| compound | case | method | remark | result |
|---|---|---|---|---|
| amorphous TiO2 surface with an OH density of 4.1 nm⁻² | reaction O-H* + Ti(NMe2)4 → O-Ti(NMe2)3* + HNMe2 (Ti(NMe2)4 = tetrakis(dimethylamido)titanium), supercell area of 1.46 nm² | optB88-vdW//r2SCAN+rVV10 | not checked against measurements; one patch of a glass that a learned potential made | reaction energy (from the separated reactants to the adsorbed products) -2.54 eV; reaction energy (from the separated reactants to the separated products) -1.90 eV; desorption energy of the gaseous product 0.64 eV |
| β-Si3N4(0001) with 6.0 OH and 6.0 NH per nm² | reaction O-[C3H9Si]* + Hf(NMe2)4 → O-Hf(NMe2)3* + [C3H9Si]NMe2 (Hf(NMe2)4 = tetrakis(dimethylamido)hafnium) at a full inhibitor layer of (dimethylamino)trimethylsilane (bound by SiMe3(NMe2) + H* → SiC3H9* + C2H7N; 2.0 per nm²), 1.50 nm² cell | optB88-vdW//r2SCAN+rVV10 | not checked against measurements; the slab has a lower form | reaction energy (from the separated reactants to the adsorbed products) 0.89 eV; reaction energy (from the separated reactants to the separated products) -0.81 eV |
| bare copper(111) | reaction MoO2Cl2 → MoO2Cl* + Cl* at a full inhibitor layer of butanethiol (bound by BuSH → C4H9S* + ½ H2; 6.1 per nm²), less one molecule per cell,, supercell area of 1.48 nm² | r2SCAN+rVV10 | not checked against measurements; the inhibitors move aside, over an unknown barrier | reaction energy (from the separated reactants to the adsorbed products) -1.25 eV |
| MoI2* + H* → MoI* + HI* on Si-terminated tetragonal MoSi2(112) | - | rev-vdW-DF2 | this method puts whole depositions too far uphill | reaction energy (each species adsorbed separately) 1.93 eV |
| the reaction RhH(PF3)4* → RhH(PF3)3* + PF3* on Rh(111) precovered with 5.1 P per nm² | 1.57 nm² cell | optB88-vdW//rev-vdW-DF2 | this method puts whole depositions too far uphill; the surface itself rearranges | reaction energy (each species adsorbed separately) -1.51 eV |
| reaction C2H5* → C2H4* + H* on Si-terminated ZrSi2(021) (axes c < a < b) | - | rev-vdW-DF2 | not checked against measurements | reaction energy (each species adsorbed separately) 0.27 eV |
| reaction AlH(acac)* → AlH* + acac* on Al-terminated RuAl(100) | acac: acetylacetonate | optB88-vdW//rev-vdW-DF2 | this method puts whole depositions too far uphill | reaction energy (each species adsorbed separately) 1.31 eV |
| CH2NC(a) → CH2(a) + CN(a) at the Si-terminated CoSi2(111) surface | - | optB88-vdW//rev-vdW-DF2 | not checked against measurements | reaction energy (each species adsorbed separately) -0.18 eV |
| (2×1) Si(100) with one fluorine atom chemisorbed on each atom of the surface dimers | etch step (*Si)CF3 + F2(g) → *SiF + CF4(g) (F2 breaking the last C-Si back bond; once the site has reacted with 2 F2; C in place of the reacting Si atom), in-plane cell area of 1.18 nm² | HSE06-D3(BJ)//r2SCAN+rVV10 | not checked against measurements; may include the relief of strain in an etched pit | reaction energy (from the separated reactants to the separated products) -6.77 eV |
| methylated amorphous SiO2 with 2.8 Si-CH3/nm² and 1.4 OH/nm² (model of SiOCH) | reaction [C2H3O2]* + CoCp2 → C5H5* + [C2H3O2]Co(C5H5) (CoCp2 = bis(cyclopentadienyl)cobalt) at a full inhibitor layer of acetic acid (bound by AcOH + OH* → C2H3O2* + H2O; 0.7 per nm²), supercell area of 1.45 nm² | optB88-vdW//r2SCAN+rVV10 | not checked against measurements; one patch of a glass that a learned potential made; the slab may have a lower form | reaction energy (from the separated reactants to the separated products) 1.32 eV |
| decomposition of adsorbed SiCl3N(C(CH3)(NCH3))(CH3) to adsorbed N,N'-dimethylacetamidinate and adsorbed SiCl3 over the Co/Si-terminated (100) surface of CoSi | Me-amd: N,N'-dimethylacetamidinate | rev-vdW-DF2 | not checked against measurements; a lower, chelated state may have been missed | reaction energy (each species adsorbed separately) -1.64 eV |
| amorphous Hf2Si2O5N2 | reaction Hf-N + NH3 → Hf-NH2 + H-N of one molecule with one Hf-N bond, at one 2.06 Å bond picked for a low transition state, with the attacked Hf bonded to 3 O and 2 N, and the leaving N to 4 Hf at angles of 94°, 103° and 136° to the bond | rev-vdW-DF2 on r2SCAN+rVV10 geometries | the same calculation in r2SCAN+rVV10 missed its lab check on reaction energies; a learned potential made the glass; other bonds change too; the search is unsure in glasses with a metal; the attacked bond doesn't fully break | reaction energy (from the free gas and the empty glass, negative if favourable) -0.41 eV |
| amorphous WO3 slab with a surface OH density of 4.1 per nm², modeling the native oxide on tungsten | reaction C2H5O* → C2H4 + O* + H* at a full inhibitor layer of ethanol (bound by EtOH + OH* → C2H5O* + H2O; 3.4 per nm²), supercell area of 1.46 nm² | r2SCAN+rVV10 | this method missed its lab check on layers' densities and losses; may be too low, as electrons probably enter the slab's coarsely sampled conduction band; one patch of a glass that a learned potential made | reaction energy (to the adsorbed products) 0.77 eV; reaction energy (to the separated products) 1.09 eV; desorption energy of the gaseous product 0.31 eV |
| the reaction Ti(N(CH3)2)3(Cp)* → Ti(N(CH3)2)3* + (Cp)* on Al-terminated Al3Ti(110) | - | RPBE//rev-vdW-DF2 | this method puts whole depositions too far uphill | reaction energy (each species adsorbed separately) -0.68 eV |
| the reaction CH2CO* + O* → CHCO* + OH* on Mo(110) | - | rev-vdW-DF2 | not checked against measurements | reaction energy (each species adsorbed separately) 0.54 eV |
| amorphous Al2O3 surface with an OH density of 7.2 nm⁻² | reaction O-[C3H7Cl2Si]* + MoO2Cl2 → O-MoOCl2(O[C3H7Cl2Si])* at a full inhibitor layer of trichloro(propyl)silane (bound by Si(nPr)Cl3 + H* → SiC3H7Cl2* + HCl; 2.7 per nm²), less one molecule per cell,, supercell area of 1.11 nm² | optB88-vdW//r2SCAN+rVV10 | not checked against measurements; one patch of a glass that a learned potential made; the slab has a lower form | reaction energy (from the separated reactants to the adsorbed products) -0.95 eV |